Calculations on the (001) surface plane of stishovite (SiO2) (film thickness 4.0 Å) with PBEsol yield a mean nearest-neighbour distance of 1.668 angstrom, a film thickness measured between the outermost atomic centers of 2.961 angstrom and a minimum atomic pair distance r_min of 1.642 angstrom.
Calculations on BaPbTiSnO6 (space group F-43m, #216) with LDA (remark: doubtful: it includes the strain energy of another functional's geometry) yield a ΔH_mix relative to Ba2TiSnO6 (Fm-3m) and Pb2TiSnO6 (Fm-3m) of -0.725 meV atom⁻¹.
With r²SCAN, we obtain for neutral Y_Sc (site 2 of 4) in YSc4Al2N7 (space group Cm, #8) (calculated in a cell of 42 atoms) an average outward relaxation of the first-neighbor shell around the defect of 0.082 angstrom and a largest host-atom relaxation distance of 0.497 angstrom.
Calculations on a neutral S-on-Te antisite (site 4 of 6) in Mo4SSeTe6 (space group P3m1) (36-atom cell) with rev-vdW-DF2 yield an average outward relaxation of the first-neighbor shell around the defect of -0.103 angstrom and a largest host-atom relaxation distance of 0.103 angstrom.
With LAK, we obtain for neutral Ta_Lu (site 1 of 2) in Lu2TaNbO8 (space group P2, #3) (calculated in a cell of 24 atoms) a net μ_spin per cell of 2 μB and a highest spin moment of any atom of 0.572 μB.
With PW91+U, we obtain for the (010) CdMnZnTe3 surface (space group Imm2, #44) (film thickness 6.6 Å) (remark: doubtful: it includes the strain energy of another functional's geometry) a surface energy per unit area of 0.3 J/m².
Calculations on SnGeSe2 (space group Pmn21, #31) with rVV10 yield a lattice parameter a of 4.086 angstrom, a b lattice parameter of 11.52 angstrom and a lattice constant c of 4.580 angstrom.
With PBEsol, we obtain for Ag2Bi2SeS3 (space group R-3m) a cell volume per atom of 22 Å³/atom.
Calculations on Bi2Sb2SeTe5 (space group C2/m, #12) with r²SCAN+rVV10 (remark: doubtful: the gap is so narrow that the bands may be inverted) yield a m_h* (harmonic average over directions) of 0.135 m_0.
With PBE+D3(BJ), we obtain for a two-dimensional (2D) nanosheet of PtPI (space group P3m1, #156) (4-layer) a density of electronic states g(E) within roughly 0.2 eV on either side of the Fermi level of 0.373 states/eV per atom.
With vdW-DF-cx, we obtain for neutral V_Te (site 3 of 3) in Hf4S2Se3Te3 (space group P3m1, #156) (36-atom supercell, referenced to the pure elements) (remark: doubtful: it includes the strain energy of another functional's geometry) a defect formation energy of 2.9 eV.
With PBE, we obtain for the (100) Hf4N3 surface (space group I4/mmm, #139) (film thickness 4.5 Å) a mean nearest-neighbour distance of 2.231 angstrom, a film thickness measured between the outermost atomic centers of 2.519 angstrom and a minimum atomic pair distance r_min of 2.185 angstrom.